First-principles data

| compound | symmetry | system | method | remark | result | experimental value |
|---|---|---|---|---|---|---|
| InLa6Se8 | Fm-3m, cubic | - | PET-OMat-S (machine-learned potential) | - | Voigt–Reuss–Hill shear modulus 25.06 GPa; modulus of elasticity (Hill average) 65.24 GPa; elastic constant C11 130.3 GPa; elastic constant C12 17.12 GPa; elastic constant C44 13.48 GPa; ν_VRH 0.302 | - |
| Ge2Mo3Si4 | C2, monoclinic | - | SCAN+rVV10 | doubtful: it includes the strain energy of another functional's geometry | formation energy per atom -0.32 eV per atom | - |
| C18H10Cl2O2S2 | P-1, triclinic | under uniaxial strain of +1.5% in the [100] direction | r2SCAN+D3(BJ) | doubtful | mh* (harmonic average over directions) 4.601 m0 | - |
| C10H10Cl2HgN6O2 | P-1, triclinic | at a pressure of 1.5 GPa | rVV10 | - | lowest zone-centre optic mode frequency (negative when imaginary) 22.10 1/cm | - |
| BrINa2 | Imma, orthorhombic | - | HSE | - | calculated band-gap energy 4.52 eV | - |
| CdIn8 | I4/mmm, tetragonal | - | GGA-PBEsol | doubtful | DOS near EF (about ±0.2 eV) 0.414 states/eV per atom | - |
| Ir3NiSi2 | Fmmm, orthorhombic | - | HSE | - | calculated band-gap energy 0.00 eV | - |
| ScTiP2 | P4/mmm | - | PET-OMAD-S (machine-learned potential) | - | B0 116 GPa | - |
| Al2C4NbTi5 | P3m1, trigonal | - | PET-OMAD-S (machine-learned potential) | - | Voigt–Reuss–Hill shear modulus 114.8 GPa; modulus of elasticity (Hill average) 276.4 GPa; elastic constant C11 317.4 GPa; elastic constant C12 85.69 GPa; elastic constant C13 80.65 GPa; elastic constant C33 272.3 GPa | - |
| BaKP | F-43m, cubic | - | rSCAN | - | electron effective mass m* 0.26 m0 | - |
| CoO2S2Sr2Zn | P3m1, trigonal | - | WC | - | formation energy per atom -1.70 eV per atom | - |
| CuIr3N | Pm-3m, cubic | - | TASK | - | DOS near EF (about ±0.2 eV) 0.585 states/eV per atom | - |
| CuNiSbS3 | P212121 | - | GGA-PBEsol | - | calculated band-gap energy 0.25 eV | - |
| dipotassium hexafluororhenate | P-3m1, trigonal | - | HSE | - | largest local spin magnetic moment μ_spin 1.520 Bohr magnetons | - |
| Ta4RhSi | I422 | - | GGA-PBEsol | - | lowest zone-centre optic mode frequency (negative when imaginary) 90.06 1/cm | - |
| Ru3Ta | I4/mmm, tetragonal | - | GGA-PBEsol | - | DOS near EF (about ±0.2 eV) 1.031 states/eV per atom; Fermi velocity averaged over the Fermi surface 4.389 10⁵ m/s; Voigt–Reuss–Hill shear modulus 144.1 GPa; modulus of elasticity (Hill average) 373.4 GPa; elastic constant C11 420.0 GPa; elastic constant C12 263.5 GPa | - |
| stannite Cu2CdSnS4 | I-42m | +1% uniaxial strain along [110], other dimensions held | SOGGA | - | calculated band-gap energy 0.00 eV | unstrained Cu2CdSnS4 (tetragonal, I-42m): band gap 1.4 eV |
| FMg2N | Fd-3m, cubic | - | vdW-DF-cx | - | calculated direct band gap 0.933 eV | - |
| Pt3NiS8 | R-3m | +1.6% biaxial strain in the (10-10) plane | HSE06+D3 | - | calculated direct band gap 1.162 eV; E_strain 2.960 meV atom⁻¹; average in-plane stress (tensile positive) 1.614 GPa | - |
| S2SeTeZn4 | Pm, monoclinic | -1.6% isotropic strain within the (001) plane | Stillinger-Weber (force field) | - | E_strain 5.587 meV atom⁻¹; average in-plane stress (tensile positive) -2.468 GPa | - |
| Al2GeMgO6 | P-3m1, trigonal | -0.8% isotropic strain within the (0001) plane | HSE06+D3 | - | volume 10.4 Å³ per atom | - |
| BNiTa | Cmcm, orthorhombic | at a pressure of 4 GPa | r²SCAN | - | volume 10.8 Å³ per atom | - |
| Co7Fe2 | P-62m, hexagonal | - | PBEsol+DMFT | - | calculated band-gap energy 0.00 eV | - |
| CoGeRuZr | F-43m, cubic | - | r²SCAN | - | B0 191 GPa | - |
| Al2Pd5Zn | Cmmm, orthorhombic | - | PET-OMat-S (machine-learned potential) | without LO-TO splitting | highest-frequency Γ mode without LO–TO splitting 245 1/cm | - |
| EuMg5 | P6/mmm, hexagonal | - | MACE-MPA-0 (machine-learned potential) | - | formation energy per atom -0.04 eV per atom | - |
| scandium oxyiodide | Pmmn, orthorhombic | - | rVV10 | - | formation energy per atom -2.82 eV per atom | - |
| GaGe2Ru8 | Immm, orthorhombic | - | r²SCAN | - | DOS near EF (about ±0.4 eV) 0.929 states/eV per atom; Voigt–Reuss–Hill shear modulus 71.59 GPa; modulus of elasticity (Hill average) 196.5 GPa; ν_VRH 0.373; longitudinal wave velocity of the polycrystalline aggregate 5.647 km s⁻¹; polycrystalline shear wave velocity 2.545 km s⁻¹ | - |
| CdNiO2 | Pmmm | - | WC | - | largest local spin magnetic moment μ_spin 1.418 Bohr magnetons | - |
| Ag2Co6FeNi | Amm2, orthorhombic | - | GGA-PBEsol | - | volume 12.0 Å³ per atom | - |
| S3SeTiV | Pm, monoclinic | - | DFT-LDA | - | DOS near EF (about ±0.2 eV) 0.674 states/eV per atom; spin polarization P close to the Fermi level 23.23 %; largest local spin magnetic moment μ_spin 0.415 Bohr magnetons | - |
| palladium monosulfide | P63/mmc, hexagonal | +2% biaxial strain in (0001), no Poisson relaxation | DFT-LDA | - | lowest zone-centre optic mode frequency (negative when imaginary) 79.56 1/cm | - |